Relaxed structures from a DFT study of P on N's site at the threading mixed (a+c) dislocation in AlN (P63mc)

They can include metastable forms and reference structures, such as a clean host or a free molecule. Learned potentials proposed many of the starting structures, and made any amorphous part.

The defect in the dipole's cell (Al336N335P), relaxed in r2SCAN:
672
Lattice="18.421 -18.8895 1.8583 18.7425 18.8895 -2.6399 0 0 9.9566" pbc="T T T"
N 16.719 11.744 -1.463
N 22.898 11.657 -1.548
Al 27.488 7.235 -1.411
N 19.839 11.698 -1.424
Al 25.939 9.854 -1.272
N 21.575 14.377 -1.28
N 15.394 14.53 -1.333
N 18.511 14.42 -1.242
Al 24.434 7.211 -1.083
Al 13.521 9.899 -1.141
Al 26.065 4.583 -1.048
Al 15.119 7.19 -0.995
Al 22.877 9.873 -1.002
Al 24.465 12.521 -1.021
N 20.405 17.103 -0.974
N 17.333 17.173 -0.961
Al 18.261 7.213 -0.883
Al 21.367 7.204 -0.912
Al 16.661 9.919 -0.937
Al 19.791 9.896 -0.891
Al 15.158 12.668 -0.924
Al 27.883 2.034 -0.776
Al 16.834 4.511 -0.796
Al 19.954 4.52 -0.769
Al 23.03 4.525 -0.844
Al 18.313 12.603 -0.789
Al 21.413 12.571 -0.822
Al 31.394 1.245 -0.678
Al 24.826 1.866 -0.678
Al 34.491 0.99 -0.647
Al 18.674 1.82 -0.579
Al 21.756 1.824 -0.604
Al 17.024 15.347 -0.591
Al 20.097 15.289 -0.572
Al 29.554 -0.499 -0.528
Al 23.557 -0.869 -0.386
Al 26.602 -0.758 -0.401
N 31.87 4.672 -0.304
Al 18.926 18.02 -0.27
Al 9.442 0.451 -0.071
Al 33.413 3.704 -0.095
N 7.097 4.412 -0.013
P 30.533 -4.119 0.095
Al 28.386 -3.311 0.074
Al 6.555 0.777 0.055
Al 3.499 0.869 0.063
Al 27.184 -6.237 0.179
Al 13.178 -3.685 0.234
N 28.986 4.636 0.329
N 8.835 7.093 0.306
Al 5.432 3.537 0.389
N 10.377 4.265 0.483
N 27.44 7.248 0.469
N 10.402 9.901 0.461
Al 30.364 -6.335 0.628
N 8.722 -4.67 0.632
Al 8.621 3.43 0.604
N 25.899 9.88 0.613
Al 11.768 -6.377 0.708
Al 30.556 3.858 0.734
Al 7.194 6.204 0.703
N 11.966 7.108 0.659
N 7.175 -7.278 0.79
N 26.05 4.561 0.832
N 24.413 7.212 0.804
N 13.536 9.916 0.776
N 32.705 -1.503 0.941
Al 29.019 6.396 0.885
N 15.132 7.181 0.918
N 22.852 9.889 0.89
N 24.416 12.56 0.866
Al 10.257 -9.024 0.975
Al 10.275 -3.879 0.999
N 13.678 4.406 0.966
N 23.039 4.511 1.048
Al 10.362 6.118 1.047
N 18.27 7.207 1.021
N 21.364 7.202 0.984
Al 27.473 9.004 1.039
N 16.669 9.922 0.972
N 19.782 9.905 1.009
N 15.171 12.674 0.987
N 27.928 1.957 1.108
N 16.854 4.491 1.111
N 19.97 4.506 1.131
N 18.297 12.623 1.115
N 21.379 12.598 1.075
Al 8.747 -6.419 1.202
N 5.829 -4.578 1.166
N 31.413 1.408 1.217
N 24.855 1.833 1.221
Al 11.939 8.962 1.204
Al 32.449 -3.301 1.251
N 29.543 -0.527 1.345
N 34.513 1.069 1.259
N 12.5 1.609 1.33
N 15.603 1.76 1.315
N 18.695 1.801 1.323
N 21.779 1.805 1.296
Al 25.982 6.348 1.306
N 20.043 15.325 1.327
N 16.963 15.371 1.311
Al 27.62 3.748 1.386
Al 13.558 6.252 1.422
Al 24.41 8.985 1.37
Al 13.552 11.743 1.383
N 7.798 -1.972 1.498
N 20.51 -0.905 1.53
N 23.582 -0.893 1.513
N 26.631 -0.81 1.494
Al 12.159 3.436 1.542
Al 22.927 6.308 1.543
Al 15.087 9.007 1.471
Al 22.915 11.652 1.541
N 4.735 -1.836 1.605
N 11.319 -1.335 1.632
N 14.348 -0.997 1.635
N 17.431 -0.919 1.568
Al 34.313 -0.753 1.62
Al 24.609 3.64 1.639
Al 16.718 6.309 1.601
Al 19.839 6.311 1.636
Al 18.227 9.011 1.587
Al 21.335 8.99 1.555
Al 16.707 11.721 1.605
N 18.878 18.059 1.627
N 22.326 -14.388 1.712
N 19.209 -14.338 1.727
Al 7.389 -3.753 1.728
N 22.315 -3.616 1.728
Al 31.314 -0.494 1.742
Al 15.32 3.58 1.719
Al 19.837 11.686 1.655
Al 15.345 14.451 1.73
N 19.23 -3.614 1.752
N 25.411 -3.589 1.779
N 9.415 0.483 1.792
Al 18.449 3.612 1.777
Al 21.545 3.614 1.752
N 33.387 3.793 1.777
Al 18.478 14.395 1.834
Al 21.559 14.356 1.805
Al 18.843 -17.975 1.946
N 16.152 -14.271 1.884
N 20.932 -11.687 1.873
N 24.08 -11.738 1.932
N 22.546 -9.022 1.934
N 20.931 -6.318 1.874
N 24.052 -6.322 1.912
N 16.168 -3.636 1.863
N 6.564 0.817 1.945
Al 23.361 0.924 1.935
Al 26.457 1.015 1.875
Al 29.564 1.38 1.907
N 17.835 -11.646 1.972
N 19.428 -8.993 1.958
N 17.839 -6.31 1.96
Al 4.406 -3.645 1.982
N 28.463 -3.402 1.966
Al 14.125 0.832 2.011
N 3.519 0.899 1.961
Al 17.192 0.897 1.991
Al 20.274 0.908 1.974
Al 33.038 2.013 2.03
N 16.341 -8.982 2.13
N 25.691 -9.031 2.057
N 27.206 -6.262 2.09
N 13.151 -3.761 2.101
Al 17.31 17.131 2.116
Al 20.38 17.076 2.104
Al 20.734 -15.295 2.214
N 14.768 -11.611 2.246
N 14.777 -6.344 2.184
Al 19.007 -1.802 2.207
Al 22.085 -1.798 2.18
Al 25.171 -1.757 2.184
Al 28.248 -1.59 2.207
Al 11.174 0.52 2.178
Al 17.665 -15.255 2.294
Al 15.942 -1.826 2.283
Al 9.488 -1.489 2.334
Al 6.35 -1.019 2.279
Al 3.254 -0.922 2.336
N 5.455 3.572 2.296
Al 22.474 -12.618 2.425
N 13.267 -8.976 2.448
Al 20.796 -4.508 2.375
Al 23.896 -4.497 2.395
Al 12.898 -1.972 2.395
Al 19.374 -12.581 2.451
Al 20.981 -9.904 2.512
Al 19.4 -7.201 2.524
Al 22.498 -7.214 2.493
N 30.419 -6.226 2.533
Al 17.732 -4.508 2.452
Al 27.038 -4.407 2.54
N 8.637 3.437 2.495
N 30.417 3.716 2.507
Al 16.318 -12.537 2.641
Al 17.899 -9.88 2.618
Al 24.101 -9.932 2.556
Al 25.636 -7.198 2.594
N 11.716 -6.346 2.586
N 7.221 6.222 2.612
N 11.727 -11.601 2.666
Al 16.342 -7.205 2.692
Al 14.716 -4.555 2.653
Al 8.195 1.593 2.651
Al 5.115 1.743 2.657
Al 2.036 1.806 2.66
Al 27.239 -9.957 2.754
N 10.148 -3.663 2.77
Al 31.959 4.614 2.811
N 28.957 6.364 2.765
Al 14.84 -9.858 2.879
N 10.207 -8.999 2.856
Al 28.771 -7.145 2.887
N 27.425 8.981 2.922
Al 13.295 -12.489 3.037
Al 13.296 -7.212 3.01
Al 30.519 -4.35 3.038
Al 7.1 4.373 3.05
N 10.417 6.122 2.969
N 8.691 -6.365 3.08
Al 11.705 -4.558 3.103
N 32.268 -3.401 3.091
N 11.972 8.957 3.12
N 25.928 6.314 3.192
Al 11.789 -9.858 3.265
N 27.522 3.674 3.252
N 13.585 6.24 3.332
N 24.372 8.968 3.258
N 13.564 11.779 3.289
Al 10.265 -7.252 3.449
N 12.142 3.447 3.435
Al 29.088 4.621 3.443
N 22.888 6.284 3.437
Al 8.804 7.081 3.367
N 15.1 9.014 3.381
N 22.898 11.657 3.431
N 34.265 -0.739 3.504
N 24.547 3.598 3.53
N 16.713 6.298 3.506
N 19.816 6.295 3.536
N 18.224 9.011 3.49
N 21.315 8.984 3.45
Al 10.368 9.893 3.528
N 16.718 11.741 3.516
N 7.289 -3.666 3.594
N 31.302 -0.517 3.612
N 15.299 3.56 3.626
Al 10.419 4.293 3.567
Al 27.486 7.236 3.568
N 19.839 11.697 3.554
N 15.386 14.492 3.627
N 18.416 3.588 3.68
N 21.499 3.582 3.65
Al 11.948 7.122 3.719
Al 25.938 9.855 3.707
N 18.501 14.419 3.737
N 21.572 14.377 3.699
N 18.863 -17.939 3.848
Al 8.84 -4.629 3.75
N 23.317 0.885 3.836
N 26.419 0.962 3.777
N 29.531 1.326 3.799
Al 13.502 9.935 3.84
Al 7.223 -7.261 3.887
N 4.337 -3.598 3.873
N 14.099 0.797 3.906
N 17.158 0.864 3.89
N 20.233 0.874 3.874
N 33.03 2.054 3.911
Al 26.065 4.582 3.931
Al 24.433 7.21 3.896
Al 32.665 -1.61 3.971
Al 13.654 4.451 4.027
Al 15.113 7.199 3.984
Al 16.66 9.918 4.043
Al 22.876 9.873 3.977
Al 24.465 12.521 3.958
N 20.402 17.102 4.006
N 17.323 17.161 4.02
N 20.751 -15.266 4.116
N 18.969 -1.836 4.106
N 22.052 -1.831 4.081
N 25.149 -1.795 4.087
N 28.244 -1.664 4.102
N 11.155 0.55 4.052
Al 23.032 4.523 4.134
Al 18.26 7.214 4.096
Al 21.367 7.203 4.067
Al 19.79 9.895 4.088
Al 15.153 12.652 4.065
N 17.672 -15.215 4.189
N 15.902 -1.865 4.178
N 9.431 -1.383 4.235
N 6.292 -0.964 4.182
N 3.2 -0.876 4.236
Al 27.887 2.033 4.206
Al 16.833 4.513 4.182
Al 19.955 4.52 4.209
Al 18.312 12.601 4.19
Al 21.412 12.571 4.157
N 19.373 -12.558 4.347
N 22.486 -12.594 4.328
Al 5.842 -4.6 4.264
N 17.691 -4.536 4.346
N 20.771 -4.53 4.275
N 23.894 -4.519 4.302
N 12.879 -2.027 4.274
Al 34.501 0.999 4.337
Al 31.403 1.254 4.303
Al 24.835 1.857 4.301
N 20.975 -9.895 4.411
N 19.375 -7.209 4.419
N 22.489 -7.22 4.396
Al 12.502 1.675 4.4
Al 15.587 1.792 4.389
Al 18.675 1.82 4.4
Al 21.76 1.822 4.374
Al 17.009 15.339 4.397
Al 20.092 15.287 4.407
N 16.302 -12.509 4.527
N 17.878 -9.872 4.51
N 24.111 -9.927 4.464
N 25.642 -7.212 4.508
N 14.655 -4.59 4.536
N 27.065 -4.452 4.456
Al 29.579 -0.486 4.457
N 8.145 1.657 4.542
Al 17.382 -17.023 4.575
N 16.3 -7.217 4.58
Al 7.745 -2.046 4.598
Al 17.417 -0.895 4.646
Al 20.494 -0.888 4.608
Al 23.573 -0.874 4.59
Al 26.64 -0.791 4.583
N 1.993 1.847 4.559
N 5.075 1.79 4.556
N 27.265 -9.966 4.67
Al 4.705 -1.868 4.683
Al 11.291 -1.215 4.728
Al 14.336 -0.954 4.711
N 31.876 4.68 4.676
Al 18.919 18.017 4.708
Al 19.249 -14.367 4.81
Al 22.347 -14.416 4.786
N 14.801 -9.861 4.765
N 28.794 -7.168 4.787
Al 19.221 -3.596 4.832
Al 22.306 -3.597 4.804
N 13.252 -12.497 4.915
N 13.239 -7.239 4.893
N 30.307 -4.339 4.903
Al 16.169 -3.609 4.949
Al 25.423 -3.558 4.861
Al 9.442 0.451 4.907
Al 33.415 3.709 4.885
Al 16.213 -14.306 4.977
Al 20.947 -11.698 4.951
Al 24.074 -11.749 5.001
Al 19.439 -8.99 5.04
Al 22.54 -9.017 5.009
Al 17.845 -6.296 5.044
Al 20.925 -6.304 4.952
Al 24.037 -6.306 4.984
N 11.621 -4.637 4.97
Al 28.608 -3.46 5.015
Al 6.556 0.777 5.034
Al 3.501 0.869 5.042
N 7.098 4.413 4.965
Al 17.871 -11.658 5.059
N 11.741 -9.879 5.146
Al 25.669 -9.029 5.125
Al 16.37 -8.979 5.219
Al 27.168 -6.249 5.161
Al 13.178 -3.685 5.212
Al 14.824 -11.629 5.34
N 10.206 -7.282 5.329
Al 14.799 -6.323 5.278
N 28.979 4.645 5.304
N 8.835 7.095 5.284
Al 5.433 3.537 5.368
N 27.438 7.251 5.447
N 10.402 9.907 5.442
Al 13.311 -8.987 5.542
Al 30.338 -6.17 5.471
N 10.377 4.267 5.461
N 8.721 -4.67 5.61
Al 8.622 3.431 5.582
N 11.966 7.113 5.636
N 25.898 9.881 5.591
Al 11.768 -6.377 5.686
Al 30.551 3.88 5.703
Al 7.194 6.205 5.681
Al 11.786 -11.626 5.765
N 7.174 -7.278 5.768
N 26.051 4.561 5.811
N 24.413 7.212 5.782
N 13.519 9.948 5.754
N 24.415 12.56 5.845
N 32.673 -1.525 5.865
N 13.678 4.409 5.944
Al 29.017 6.402 5.864
N 15.127 7.191 5.895
N 22.851 9.889 5.869
Al 10.257 -9.023 5.953
Al 10.275 -3.879 5.977
N 23.039 4.511 6.026
Al 10.363 6.121 6.024
N 18.268 7.21 5.999
N 21.363 7.202 5.962
Al 27.472 9.006 6.017
N 16.666 9.928 5.95
N 19.781 9.906 5.987
N 15.156 12.68 5.976
N 5.828 -4.577 6.144
Al 32.413 -3.34 6.084
N 27.934 1.957 6.09
N 16.853 4.494 6.089
N 19.97 4.507 6.109
N 18.292 12.623 6.093
N 21.377 12.598 6.053
Al 8.746 -6.418 6.18
N 34.511 1.05 6.242
N 31.428 1.386 6.202
N 24.858 1.831 6.198
Al 11.938 8.969 6.18
N 29.56 -0.527 6.329
N 12.5 1.609 6.308
N 15.603 1.762 6.293
N 18.696 1.801 6.301
N 21.781 1.805 6.274
Al 25.981 6.348 6.284
Al 24.409 8.986 6.348
Al 13.507 11.798 6.344
N 20.035 15.324 6.305
N 16.942 15.364 6.294
Al 27.621 3.749 6.366
Al 13.557 6.255 6.4
Al 15.079 9.021 6.442
N 17.339 -16.986 6.471
N 7.798 -1.972 6.476
N 17.432 -0.918 6.546
N 20.512 -0.905 6.508
N 23.588 -0.893 6.488
N 26.642 -0.821 6.471
Al 12.16 3.437 6.52
Al 22.926 6.308 6.521
Al 21.333 8.99 6.533
Al 22.914 11.652 6.52
N 4.733 -1.836 6.583
N 11.319 -1.334 6.61
N 14.349 -0.997 6.613
Al 34.289 -0.778 6.592
Al 24.61 3.639 6.616
Al 16.715 6.313 6.578
Al 19.838 6.312 6.614
Al 18.223 9.014 6.565
Al 16.697 11.729 6.586
Al 19.833 11.687 6.633
N 18.869 18.057 6.604
N 22.327 -14.387 6.69
N 19.211 -14.336 6.705
Al 7.389 -3.752 6.707
N 19.234 -3.613 6.73
N 22.327 -3.614 6.706
Al 31.323 -0.506 6.736
Al 15.32 3.581 6.697
Al 21.545 3.614 6.729
Al 15.281 14.474 6.69
N 16.17 -3.635 6.841
N 25.449 -3.58 6.766
N 9.415 0.483 6.769
Al 26.461 1.011 6.848
Al 18.448 3.614 6.754
N 33.39 3.786 6.756
Al 18.465 14.395 6.813
Al 21.555 14.357 6.783
Al 18.848 -17.973 6.925
N 16.155 -14.268 6.863
N 20.933 -11.686 6.851
N 24.08 -11.736 6.91
N 19.429 -8.992 6.937
N 22.547 -9.02 6.913
N 17.84 -6.309 6.938
N 20.934 -6.317 6.852
N 24.058 -6.319 6.89
N 28.634 -3.455 6.932
N 6.564 0.817 6.923
N 3.518 0.898 6.94
Al 23.363 0.924 6.911
Al 29.578 1.388 6.887
N 17.836 -11.645 6.95
N 25.692 -9.027 7.036
Al 4.404 -3.645 6.96
Al 14.126 0.832 6.989
Al 17.193 0.897 6.969
Al 20.275 0.908 6.951
Al 33.041 2.006 7.008
N 16.342 -8.981 7.108
N 27.205 -6.259 7.071
N 13.152 -3.761 7.079
Al 28.263 -1.604 7.138
Al 17.296 17.129 7.09
Al 20.374 17.076 7.081
Al 20.735 -15.294 7.192
N 14.769 -11.608 7.224
N 14.778 -6.343 7.162
Al 19.009 -1.802 7.185
Al 22.088 -1.796 7.157
Al 25.173 -1.751 7.164
Al 11.174 0.52 7.156
Al 17.668 -15.252 7.273
Al 15.943 -1.826 7.261
Al 9.488 -1.489 7.312
Al 6.349 -1.019 7.258
Al 3.252 -0.923 7.315
N 5.455 3.572 7.275
Al 19.375 -12.579 7.43
Al 22.474 -12.617 7.404
N 13.268 -8.975 7.426
N 30.382 -6.146 7.389
Al 17.734 -4.507 7.43
Al 20.802 -4.506 7.352
Al 23.911 -4.495 7.367
Al 12.898 -1.972 7.373
Al 20.982 -9.902 7.49
Al 24.102 -9.93 7.535
Al 19.402 -7.2 7.502
Al 22.501 -7.211 7.471
Al 27.075 -4.406 7.49
N 8.637 3.436 7.473
N 30.415 3.706 7.473
Al 16.319 -12.535 7.619
N 11.727 -11.599 7.645
Al 17.9 -9.879 7.597
Al 25.639 -7.194 7.579
N 11.716 -6.346 7.565
Al 14.717 -4.554 7.631
Al 8.195 1.592 7.63
Al 5.115 1.742 7.635
Al 2.035 1.804 7.638
N 7.221 6.221 7.59
Al 27.24 -9.953 7.731
Al 16.343 -7.204 7.67
Al 30.343 -4.253 7.739
N 10.148 -3.663 7.748
N 28.959 6.361 7.745
N 10.206 -8.998 7.834
Al 28.792 -7.125 7.826
Al 31.959 4.605 7.787
Al 14.841 -9.856 7.857
N 32.243 -3.396 7.892
N 10.417 6.119 7.947
N 27.425 8.98 7.901
Al 13.298 -12.482 8.017
Al 13.297 -7.212 7.988
Al 7.099 4.372 8.028
N 8.691 -6.364 8.059
Al 11.706 -4.558 8.081
N 11.974 8.946 8.099
Al 11.789 -9.856 8.243
N 27.523 3.677 8.231
N 25.928 6.315 8.17
N 24.372 8.969 8.237
N 13.586 6.237 8.311
Al 8.803 7.078 8.345
N 13.577 11.729 8.27
Al 10.265 -7.251 8.428
N 12.141 3.446 8.413
Al 29.093 4.617 8.424
N 22.887 6.285 8.415
N 15.113 8.998 8.353
N 21.316 8.984 8.429
N 34.233 -0.76 8.481
N 24.545 3.602 8.507
Al 10.418 4.291 8.545
N 16.716 6.294 8.483
N 19.816 6.295 8.514
N 18.225 9.011 8.468
Al 10.365 9.878 8.5
N 7.288 -3.666 8.572
N 31.291 -0.538 8.612
N 15.3 3.559 8.604
N 21.498 3.583 8.628
Al 8.84 -4.628 8.728
N 26.404 0.978 8.748
N 18.416 3.587 8.658
Al 11.948 7.114 8.698
N 18.862 -17.942 8.826
N 23.311 0.887 8.813
N 29.526 1.32 8.774
Al 7.222 -7.26 8.866
N 4.334 -3.598 8.851
N 14.099 0.797 8.884
N 17.157 0.863 8.868
N 20.23 0.875 8.852
N 33.022 2.047 8.888
Al 32.636 -1.656 8.972
N 28.175 -1.626 9.029
N 11.155 0.55 9.031
Al 13.655 4.448 9.006
N 20.751 -15.267 9.095
N 18.965 -1.836 9.084
N 22.043 -1.831 9.058
N 25.126 -1.788 9.066
N 17.672 -15.22 9.168
Al 5.84 -4.599 9.242
N 15.9 -1.865 9.157
N 9.43 -1.383 9.213
N 6.291 -0.964 9.16
N 3.196 -0.877 9.214
N 19.373 -12.559 9.326
N 22.486 -12.594 9.306
N 17.689 -4.537 9.323
N 20.765 -4.532 9.251
N 23.873 -4.523 9.271
N 12.878 -2.027 9.252
N 20.975 -9.895 9.389
N 24.112 -9.926 9.442
N 19.375 -7.21 9.398
N 22.49 -7.222 9.374
N 27.02 -4.439 9.396
Al 12.501 1.675 9.379
Al 15.587 1.791 9.368
N 16.302 -12.511 9.505
N 17.878 -9.873 9.489
N 25.65 -7.207 9.492
N 14.654 -4.591 9.515
N 8.144 1.657 9.52
N 1.99 1.846 9.537
N 5.074 1.79 9.534
Al 17.379 -17.03 9.553
N 27.263 -9.97 9.647
N 16.299 -7.218 9.559
Al 7.744 -2.046 9.575
Al 17.415 -0.895 9.624
Al 20.488 -0.887 9.586
N 14.801 -9.863 9.743
Al 4.702 -1.868 9.661
Al 11.29 -1.215 9.706
Al 14.335 -0.955 9.689
Al 19.248 -14.369 9.788
Al 22.347 -14.416 9.764
N 28.819 -7.178 9.755
Al 19.218 -3.596 9.81
Al 22.295 -3.597 9.782
Al 25.381 -3.558 9.832
N 13.252 -12.502 9.894
Al 20.947 -11.699 9.929
N 13.239 -7.239 9.872
Al 20.925 -6.305 9.93
N 11.621 -4.638 9.948
Al 16.168 -3.61 9.927
Al 16.213 -14.308 9.956
Al 17.871 -11.659 10.037
Al 24.074 -11.749 9.979
Al 19.439 -8.991 10.018
Al 22.54 -9.018 9.987
Al 17.845 -6.297 10.022
Al 24.036 -6.306 9.963
N 11.742 -9.88 10.124
Al 25.67 -9.028 10.103
Al 16.369 -8.98 10.198
Al 14.824 -11.631 10.319
N 10.206 -7.283 10.307
Al 14.798 -6.324 10.257
Al 13.311 -8.988 10.521
Al 11.788 -11.627 10.744
N 17.333 -16.992 11.448
